DFT results

film of trigonal CaZn$_{2}$As$_{2}$(0001) on cubic BeSe(110); r2SCAN+rVV10; work of separation 0.44 J/m²; shortest distance across 2.44 Å; interface dipole -0.29 eV
amorphous Y0.8Ta0.2O1.03N0.44 on 4H-SiC; r2SCAN with hybrid band edges (remark: a learned potential made the glass); hole barrier 1.175 eV
ScSn$_{2}$/AlGaSb$_{2}$(001); r2SCAN meta-GGA; interface energy -0.04 J/m²
crystalline TaZrC$_{2}$/amorphous HfO$_{2}$ gate stack, interfacial oxygen 7 nm⁻²; r2SCAN meta-GGA (remark: a learned potential made the glass; this method failed its lab check); effective work function 3.800 eV